Computed values

With r2SCAN-D4/SMD//B3LYP-D4, we obtain for the oxidation of the Si-Si bond in the silicon cluster model SiH₂(SiH₃)-SiH₃ by H₂SO₅ in aqueous solution (one-step oxidation by 1 molar preassociated etchant with 3 added explicit waters) (remark: this method missed its lab check; the change with temperature is unreliable; another saddle is lower in this method) a log10 of the Eyring rate constant per bond (s⁻¹) at 80 °C and 1 M preassociated etchant of -1.9 and a log10 of the Eyring rate constant per bond (s⁻¹) at 130 °C and 1 M preassociated etchant of -1.2.

Calculations on the Ge(GeH₃)₃-GeH₃ + H₂SO₅ reaction in water (Ge–Ge bond oxidation, Ge cluster model) (one-step oxidation by 1 molar preassociated etchant with 3 added explicit waters) with LC-ωPBE-D3(BJ)/SMD//B3LYP-D4 (remark: this method missed its lab check; the change with temperature is unreliable; ωB97M-V's barriers for Ge and SiGe are far above those from measured etch rates) yield a log10 of the Eyring rate constant per bond (s⁻¹) at 80 °C and 1 M preassociated etchant of -12.8 and a log10 of the Eyring rate constant per bond (s⁻¹) at 130 °C and 1 M preassociated etchant of -10.7.

With ωB97M-V/C-PCM//B3LYP-D4, we obtain for the aqueous cleavage of the Si-H bond of Si-H on the dimer of a nine-atom cage cut from Si(100) and capped with H (a cluster model of silicon) by water (helped by NH3) (3 additional explicit water molecules, 1 M etchant, associative mechanism) (remark: this method missed its lab check; the change with temperature is unreliable) a log10 k (Eyring, per bond, k in s⁻¹, 80 °C, 1 M etchant) of -5.0.

With LC-ωPBE-D3(BJ)/SMD//B3LYP-D4, we obtain for the aqueous cleavage of the Ge-Ge bond of Ge(OH)3-GeH3 (a cluster model of germanium) by water (helped by H3PO4) (3 further explicit waters, etchant at 1 mol/L, associative path) (remark: this method missed its lab check; the change with temperature is unreliable; ωB97M-V's barriers for Ge and SiGe are far above those from measured etch rates) a log10 k (Eyring, per bond, k in s⁻¹, 80 °C, 1 M etchant) of -14.3 and a log10 k (Eyring, per bond, k in s⁻¹, 160 °C, 1 M etchant) of -11.2.

With LC-ωPBE-D3(BJ)/SMD//B3LYP-D4, we obtain for aqueous-phase scission of the titanium–oxygen bond in Ti(OH)₃-OTi(OH)₃ (a molecular model for TiO₂) by the OH⁻ ion (no additional explicit H2O molecules, 1 mol/L etchant, hydrolytic route) (remark: this method missed its lab check; the change with temperature is unreliable; the metal has fewer neighbors than in many solids, so may react far more easily than its film; the metal may hold too few waters; with so few waters the barrier may be far off; ωB97M-V's barriers on metals are below measured ones; forms with a further bridge, which can be much lower, were left out) a log10 k (Eyring, per bond, k in s⁻¹, 80 °C, 1 M etchant) of 8.0.

Calculations on Si-Ge bond oxidation in an aqueous medium with HO₂⁻ as the oxidant (SiGe represented by a Si(OH)₃-Ge(GeH₃)₃ cluster) (explicit solvation by 3 extra waters, 1 molar etchant, oxidation in more than one elementary step) with ωB97M-V/C-PCM//B3LYP-D4 (remark: this method missed its lab check; the change with temperature is unreliable; a structure keeps a stray imaginary mode; ωB97M-V's barriers for Ge and SiGe are far above those from measured etch rates) yield a log10 k (Eyring, per bond, k in s⁻¹, 80 °C, 1 M etchant) of 7.8.

Calculations on W–O bond cleavage in WO₂(OH)-OWO₂OH (WO₃ cluster model) by two HF molecules in aqueous solution (reactants plus 3 explicit H2O, preformed etchant complex conc. 1 M, incoming group attaches to the metal first) with ωB97M-V/C-PCM//B3LYP-D4 (remark: this method missed its lab check; the change with temperature is unreliable; the metal has fewer neighbors than in many solids, so may react far more easily than its film; the metal may hold too few waters; ωB97M-V's barriers on metals are below measured ones; forms with a further bridge, which can be much lower, were left out) yield a log10 of the Eyring rate constant per bond (s⁻¹) at 80 °C and 1 M preassociated etchant of 3.0.

Calculations on the aqueous cleavage of the Ge-Ge bond of GeH2(GeH3)-GeH3 (a cluster model of germanium) by OH⁻ (1 further explicit water, etchant at 1 mol/L, direct path with no adduct) with LC-ωPBE-D3(BJ)/SMD//B3LYP-D4 (remark: this method missed its lab check; the change with temperature is unreliable; with so few waters the barrier may be far off; ωB97M-V's barriers for Ge and SiGe are far above those from measured etch rates) yield a log10 k (Eyring, per bond, k in s⁻¹, 80 °C, 1 M etchant) of -2.9.